Crystal  Space group  Theory  Result
AgCl6NaTi  P312  r2SCAN+rVV10  hole eff. mass (ab plane) 4.2 m_0; effective mass of holes in the c direction 2.7 m_0
FeFrS2  C2/c  r2SCAN+rVV10  effective mass of electrons at an angle of 2° to the crystallographic c axis 2.0 m_0; m_n* at 2° to the bc-plane normal 8.5 m_0; electron effective mass along b 40 m_0